Calculated properties

amorphous SiO2 surface with an OH density of 4.1 nm⁻², reaction O-[C5H13O2Si]* + HfCp2Me2 → O-Hf(C5H5)2Me* + [C5H13O2Si]Me (HfCp2Me2 = bis(cyclopentadienyl)dimethylhafnium) at a full inhibitor layer of trimethoxy(propyl)silane (bound by Si(nPr)(OMe)3 + H* → SiC5H13O2* + CH4O; 2.8 per nm²), less one molecule per cell,, 1.45 nm² supercell, gas pressure 10 Pa; transition-state theory on r2SCAN+rVV10 (remark: not checked against measurements; a higher saddle may lie on the way; from a constrained structure, not a true saddle; one patch of a glass that a learned potential made; the slab has a lower form; with estimated vibrations); log10 of the net rate per site in s⁻¹, ignoring competing reactions (150 °C): -22.4; log10 of the net rate per site in s⁻¹, ignoring competing reactions (250 °C): -18.7; log10 of the net rate per site in s⁻¹, ignoring competing reactions (350 °C): -16.2
reaction Ni(CH2CHCH2)(Cp)* → Ni(cyclo[CCHCHCHCH])(CH2CHCH2)* + H* on Al/Ni-terminated NiAl(110) precovered with 2.1 CH2CHCH2 per nm², cell cross-section 0.94 nm^2; harmonic transition-state theory on r2SCAN+rVV10//rev-vdW-DF2 (remark: the same calculation in rev-vdW-DF2 missed its lab check on clean surfaces' barriers; may be too fast, as any rise to the separated fragments isn't counted); log10 of the forward rate constant in s⁻¹ (200 °C): 1.6; log10 of the forward rate constant in s⁻¹ (300 °C): 3.5; log10 of the forward rate constant in s⁻¹ (400 °C): 5.0; log10 of the reaction probability per collision from the gas (300 °C, if the layer doesn't block it): -7.4
NiSi2 (space group Fm-3m), free-standing [100] NW (diameter 1.66 nm), periodic Ni30Si60 cell of 90 atoms, current parallel to the wire, at 300 K; PBEsol on rescaled r2SCAN geometries (remark: not checked against measurements; the k-mesh may miscount a channel); ballistic conductance (Fermi level shifted by -0.2 eV): 10.9 G₀; ballistic conductance (Fermi level shifted by -0.1 eV): 10.7 G₀; ballistic conductance (Fermi level shifted by +0.1 eV): 10.5 G₀; ballistic conductance (Fermi level shifted by +0.2 eV): 11.0 G₀
Al-terminated θ-CuAl2(110) / 7 atomic planes of Ta-terminated rock-salt TaN(111) / Al-terminated θ-CuAl2(110) junction, written from the bottom layer up, lattice-matched with 3:7:3 surface cells, strains up to 2.1%, close-packed rows misoriented by 17° at the lower interface and 17° at the upper; PBEsol + Landauer transport (remark: the same calculation in r2SCAN missed its lab check on sharp joins of pure metals; an idealized interface; may not be converged; a lower structure may exist); specific resistance: 3.31 fΩ m²; mean electron reflection probability: 75.2 %; Landauer conductance per area: 0.2270 ×10¹⁵ S/m²
isolated W adatom on 1 ML pseudomorphic Nb/W(110); r2SCAN+rVV10 (remark: this method missed its lab check on metal adatoms; functionals disagree on its spin; the added element's arrangement is assumed); adsorption energy from the free atom (negative if bound): -5.464 eV
amorphous Al2O3 surface with an OH density of 7.2 nm⁻², reaction C4H11O3Si* + H* → C4H10 + H2O3Si* at a full inhibitor layer of butyltrihydroxysilane (bound by Si(nBu)(OH)3 + OH* → SiC4H11O3* + H2O; 3.6 per nm²), simulation cell cross-section 1.11 nm²; transition-state theory on rev-vdW-DF2//r2SCAN+rVV10 (remark: r2SCAN+rVV10 missed its lab check on layers' densities and losses; a higher saddle may lie on the way; one patch of a glass that a learned potential made; the slab has a lower form); log10 of the net rate per site in s⁻¹, ignoring competing reactions (150 °C): -8.5; log10 of the net rate per site in s⁻¹, ignoring competing reactions (250 °C): -4.4; log10 of the net rate per site in s⁻¹, ignoring competing reactions (350 °C): -1.7; log10 of the net rate per site in s⁻¹, ignoring competing reactions (450 °C): 0.3
uncovered (110) face of molybdenum, Cl atom (bonded to 3 Mo of the surface) of reacted ClF3 (split into Cl (on Mo) and 3 × F (on Mo)), coverage 0.89 × 10¹⁴ cm⁻²; r2SCAN on r2SCAN+rVV10 geometries (remark: other products may be lower); Bader charge of Cl (ground state): -0.64 e; Bader charge of Cl (with the core hole, counting its charge): -0.12 e; adsorbate's gain of Bader electrons with the core hole (which overstates the charge transfer): 0.49
Ta (space group Im-3m), Ru solute; r2SCAN (remark: this method missed its lab check; this route is in doubt); equilibrium activation energy of diffusion as an interstitial, from its most stable site: 4.53 eV
clean (0001) facet of Ru, reaction [C4H10O3P]H* + Ru(EtCp)(dmpd) → [C4H10O3P]Ru(EtCp)* + Hdmpd (Ru(EtCp)(dmpd) = (2,4-dimethylpentadienyl)(ethylcyclopentadienyl)ruthenium) at a full inhibitor layer of butylphosphonic acid (bound by BuPO3H2 → PC4H10O3* + ½ H2; 5.7 per nm²), simulation cell cross-section 1.57 nm²; r2SCAN+rVV10 (remark: not checked against measurements; from a constrained structure, not a true saddle; the reference layer relaxed to a lower form); transition-state energy (relative to the separated reactants): 6.77 eV; activation barrier (from the adsorbed state): 7.37 eV
one Rh atom on free-standing pristine monolayer 1T-HfS2, where it lands, in a periodic sheet of 48 atoms; r2SCAN+rVV10; highest filled level relative to the vacuum (on the atom's side): -5.77 eV; lowest empty level relative to the vacuum (on the atom's side): -5.41 eV
β-Si3N4, tantalum substitutional on silicon (TaSi); HSE06 (remark: spin-orbit coupling matters here, and is left out; less sure for a partly filled d or f shell; the host's gap may be too narrow; this method missed its lab check); transition level above valence band (+1/0): 3.08 eV; transition level below conduction band (+1/0): 2.69 eV; transition level above valence band (0/-1): 4.31 eV; transition level below conduction band (0/-1): 1.46 eV; transition level above valence band (-1/-2): 5.08 eV; transition level below conduction band (-1/-2): 0.69 eV
amorphous Ga-Zn oxide (Ga:Zn = 5:1), O vacancy (charge +1; the missing O was bonded to 2 Ga and 2 Zn; nearest metals Ga at 1.8 Å, Zn at 2.0 Å, Zn at 2.2 Å, Ga at 2.3 Å and Ga at 3.2 Å); r2SCAN (remark: not checked against measurements; a learned potential made the glass; this form is never the stable one in HSE06); standard deviation of the whole ESR pattern from In, Ga and H hyperfine splittings: 102.4 mT; standard deviation of the whole ESR pattern from In, Ga and H hyperfine splittings (without the nucleus that adds most): 6.1 mT; participation ratio of the spin (as a share of a cell of about 170 atoms): 0.036
gas-phase reaction CH3CH2CH2CH2CH3 → CH3CH2CH2CHCH2 + H2; ωB97M-V//PBE0-D3(BJ) (remark: not checked against measurements); reaction enthalpy at 298 K: 131.6 kJ/mol
LaPdIn2 (space group Cmcm), r2SCAN structure, axes a < c < b; r2SCAN with spin–orbit coupling + Boltzmann transport with a constant mean free path (remark: not checked against measurements); transverse orbital magnetoresistance Δρ/ρ (averaged over three axes, with field times mean free path at 100 T nm): 1.8 %; transverse orbital magnetoresistance Δρ/ρ (averaged over three axes, with field times mean free path at 1000 T nm): 47 %; longitudinal orbital magnetoresistance Δρ/ρ (averaged over three axes, with field times mean free path at 100 T nm): 0.74 %; longitudinal orbital magnetoresistance Δρ/ρ (averaged over three axes, with field times mean free path at 1000 T nm): 15 %
clean Cu2O(111) surface, ordered monolayer of the carboxylic acid C11H5F17O2 (R-COOH → RCOO* + H*, R = 1H,1H,2H,2H-perfluorodecyl, H* on a surface anion); r2SCAN+rVV10 on rev-vdW-DF2 geometries (remark: not checked against measurements; a non-stoichiometric surface may be more stable; a small difference, which magnifies errors; at one density or more, includes a rearrangement of the surface; at one density or more, protons moved, so the layer isn't quite the equation's product); reaction energy per added molecule (on going from 2.15 to 3.23 per nm², negative if favourable): -2.7 eV
Co(C3H4N2)2(H2O)4²⁺ (aq), octahedral, quartet, ligand bound by 2 ring N, protonated at ring N ×2; ligand, in any protonation state: imidazole; B3LYP-D4/C-PCM with 12 explicit outer waters; mean bond length from Co to the ligand's ring N: 2.084 Å; mean bond length from Co to water: 2.193 Å; number of hydrogen bonds donated to the outer waters: 9; number of hydrogen bonds accepted from the outer waters: 3
Al5Y3O12 garnet, interstitial magnesium atom (Mg_i); HSE06; distance from the Mg atom to its nearest neighbour, O (charge +2): 1.84 Å; distance from the Mg atom to its nearest neighbour, O (charge +1): 1.84 Å
Cu interstitial in a-Y2O3, charge q = +2, E_F − E_VBM = E_g/2, mean of the per-cell minimum-energy sites; r2SCAN (remark: not checked against measurements; a learned potential made the glass; the glass settled further in some cells); solution energy (against bulk Cu): 1.14 eV; solution energy (against a free Cu atom): -2.76 eV
Si(001)-(2×1):H with non-rebonded SB steps, reaction SiH3(g) + H* → SiH4(g) (abstraction by a radical) at a surface Si atom at a step's edge, periodic surface cell, 4.73 nm²; rev-vdW-DF2//r2SCAN+rVV10 (remark: r2SCAN+rVV10 missed its lab check on barriers; a barrierless path may exist); transition-state energy (relative to the separated reactants): -0.23 eV; reverse barrier (from the adsorbed products): 0.54 eV
P63mc 4H-SiC with 1.56% substitution of C by N (7.6×10²⁰ cm⁻³), charge-neutral periodic doping, quasicubic site bonded to 4 silicon atoms, cell fixed to the undoped r2SCAN lattice, dopant site symmetry 3m, no spin-orbit interaction; HSE06 on r2SCAN geometries (remark: not checked against measurements; another form is close in energy, and other methods may prefer it; the Fermi level is uncertain); Fermi level above the conduction band edge: 0.290 eV
dissociative (e,2e) reaction of gas-phase SiClBr2I leading to neutral SiBr2I and the Cl⁺ ion; PBE0-D3(BJ)//ωB97X-D3(BJ) (remark: not checked against measurements); thermochemical threshold energy at 0 K: 17.28 eV
amorphous Ru50Zr50 with one zirconium atom removed, mean of the per-site values; PBEsol on r2SCAN geometries (remark: not checked against measurements; a learned potential made the glass; only 1 site gave a value; sites were chosen for an easy hop of the host's atom); formation energy (against bulk Zr): 3.28 eV
clean (111) facet of Cu, reaction Ru(EtCp)2 → C14H17Ru* + H* (by C-H scission; Ru(EtCp)2 = bis(ethylcyclopentadienyl)ruthenium) at a full inhibitor layer of pivalic acid (bound by tBuCOOH → C5H9O2* + ½ H2; 3.4 per nm²), less one molecule per cell,, simulation cell cross-section 1.48 nm²; r2SCAN+rVV10 (remark: not checked against measurements; the inhibitors move aside, over an unknown barrier); transition-state energy (relative to the separated reactants): 0.49 eV; activation barrier (from the adsorbed state): 1.31 eV; shift of the transition-state energy by the inhibitor (inhibited less uninhibited surface, each at its best site): 0.53 eV; reaction energy (from the separated reactants to the adsorbed products): -0.51 eV
initially bare bixbyite In2O3(111), after replacing 0.6 O per nm² by S, 1.78 nm² cell; rev-vdW-DF2//r2SCAN+rVV10; shift of the vacuum level from the unmodified surface (against the potential deep in the slab): 0.12 eV